DFT results

[r2SCAN molecular dynamics] amorphous SiO2 with 1.4 free OH groups per nm², one impact of a neutral 5 eV O atom, impacting along the normal, with in-plane distances of 0.34 Å from O (0.6 Å below the surface top) and 1.46 Å from Si (1.2 Å below the surface top), at 0 K (remark: not checked against measurements; one trajectory, not a mean; a learned potential made the glass): relaxed depth of the O that stays (below the host's highest atom, negative above it) = 0.2 Å, number of the slab's bonds left broken (between the atoms that remain, after relaxing) = 1, number of new bonds in the slab (between the atoms that remain, after relaxing) = 0.00